{"formula": "a-GaZnO (Ga:Zn = 1:1)", "case": "Ga atom (neighbours O at 1.85, 1.89, 1.96 and 2.24 Å; H at 1.60 Å; nearest metal Ga at 2.89 Å; 1.6 Å from the defect) at an O vacancy holding one H (charge +1; as H on metal; the missing O was bonded to 2 Ga and 1 Zn; nearest metals Ga at 1.8 Å, Zn at 2.0 Å, Ga at 3.1 Å, Ga at 3.5 Å and Zn at 3.6 Å)", "xc": "LAK on r²SCAN geometries", "remark": "such values missed their lab check; a learned potential made the glass", "quadrupole coupling C_Q of ⁷¹Ga [MHz]": 20.5, "field-gradient asymmetry η": 0.58}
{"formula": "amorphous mixed oxide of indium, gallium and zinc in the atomic proportions 2:3:1", "case": "Ga atom (bonded to 5 O; 2.83 Å from the defect) at interstitial H (charge +1; as a hydroxyl; nearest metals Ga at 2.4 Å, In at 2.5 Å, Ga at 2.5 Å, Ga at 2.8 Å and Ga at 3.0 Å)", "xc": "LAK on r²SCAN geometries", "remark": "such values missed their lab check; a learned potential made the glass; includes a lasting rearrangement of the glass", "quadrupole coupling C_Q of ⁷¹Ga [MHz]": -6.7}
{"formula": "amorphous mixed oxide of indium, gallium and zinc in the atomic proportions 1:4:1", "case": "Ga atom (bonded to 4 O; 3.80 Å from the defect) at interstitial H (charge -1; as H on metal; nearest metals In at 1.7 Å, Ga at 2.6 Å, In at 2.7 Å, Ga at 2.8 Å and Zn at 2.8 Å)", "xc": "LAK on r²SCAN geometries", "remark": "such values missed their lab check; a learned potential made the glass; usually not the lowest form at this charge", "quadrupole coupling C_Q of ⁷¹Ga [MHz]": -12.5}
{"formula": "amorphous mixed oxide of indium, gallium and zinc in the atomic proportions 2:1:3", "case": "Ga atom (bonded to 5 O; 3.69 Å from the defect) at interstitial H (charge +1; as a hydroxyl; nearest metals Zn at 2.4 Å, Zn at 2.5 Å, In at 2.5 Å, Ga at 2.7 Å and In at 2.7 Å)", "xc": "LAK on r²SCAN geometries", "remark": "such values missed their lab check; a learned potential made the glass; includes a lasting rearrangement of the glass", "quadrupole coupling C_Q of ⁷¹Ga [MHz]": -12.7}